Task: estimate the DFT-r2SCAN result for Cu3Ge2 (Pnma, No. 62).
Answer: magnetic moment per atom 0.00 μ_B/atom